Within DFT-r2SCAN, FeLaN₂ (space group #123) is found to have a largest atomic moment of 2.28 μB, a magnetisation of 0.00 T, a size of the spin polarisation at Fermi level of 0.0 % and a lead of parallel spins over the best other order of -212.2 meV per magnetic atom.
Experiment gives Sr2CuO3 (Immm) an ordered moment of 0.06 μB (for Cu). Sr2CuO3 (space group Immm) was studied in vdW-DF-cx, where its largest atomic moment equals 0.21 μB, its magnetisation equals 0.00 T and its lead of parallel spins over the best other order equals -9 meV per magnetic atom.
FeP₃ (space group #62) was studied in DFT-r2SCAN, where its largest atomic moment equals 0.85 μB, its magnetisation equals 0.00 T, its size of the spin polarisation at Fermi level equals 0.0 % and its lead of parallel spins over the best other order equals -15 meV per magnetic atom.
Within r²SCAN+rVV10, ScCsH₃ (space group #194) is found to have a largest atomic moment of 0.39 μB, a magnetisation of 0.00 T, a size of the spin polarisation at Fermi level of 0.0 % and a lead of parallel spins over the best other order of -13 meV per magnetic atom.
Within DFT-r2SCAN, TaSrN₂ (space group #194) (remark: the magnetic order is undecided) is found to have a largest atomic moment of 0.20 μB, a magnetisation of 0.12 T, a size of the spin polarisation at Fermi level of 32 % and a lead of parallel spins over the best other order of 2.2 meV per magnetic atom.
CeB2C (space group R-3m) was studied in DFT-r2SCAN, where its largest atomic moment equals 0.61 μB, its magnetisation equals 0.00 T, its size of the spin polarisation at Fermi level equals 0.0 % and its lead of parallel spins over the best other order equals -10 meV per magnetic atom.
ReO2 (space group C2/c) was studied in DFT-r2SCAN, where its largest atomic moment equals 0.40 μB, its magnetisation equals 0.00 T and its lead of parallel spins over the best other order equals -39 meV per magnetic atom.
Al₂EuLa₂O₇ (space group #139) was studied in DFT-r2SCAN (remark: the magnetic order is undecided), where its largest atomic moment equals 6.71 μB, its magnetisation equals 0.55 T, its size of the spin polarisation at Fermi level equals 88 % and its lead of parallel spins over the best other order equals 0.0 meV per magnetic atom.